Computed values

Calculations on Mo3Co (Pm-3n) with DFT (PBEsol) yield a bulk elastic modulus of 270 GPa.

With DD-PBE0, we obtain for LaTiTaO6 (P-31c) (-0.5% equibiaxial strain in (0001)) a computed minimum direct band gap of 5.761 eV.